Formula  Case  Functional  Remark  Result
step N$_2$H$_4$* + Cl* → NH$_2$NH* + HCl* on Mo(110) with a preadsorbed Cl coverage of 5.3 nm⁻²  1.12 nm² cell  RPBE//rev-vdW-DF2  not checked against measurements; the layer rearranges into a higher form than its reference, and a lower one may exist; an adsorbed state may be short-lived  reaction energy (each species adsorbed separately) 0.72 eV
the gas-phase ion-pair formation e⁻ + MoO(Me-amd)2 → Mo(Me-amd)2⁺ + O⁻ + e⁻  Me-amd: N,N'-dimethylacetamidinato  B2GP-PLYP-D3(BJ)//ωB97X-D3(BJ)  not checked against measurements  thermochemical threshold energy at 0 K 11.24 eV